Calculated properties

B2 IrAl [Pm-3m], (110) surface, 8.5 Å film by SevenNet-0 (machine-learned potential) → surface energy σ 1.8 J/m^2
hessite (disilver telluride), (001) facet, film thickness 3.9 Å by RPBE (remark: doubtful: it includes the strain energy of another functional's geometry) → surface energy σ 0.2 J/m^2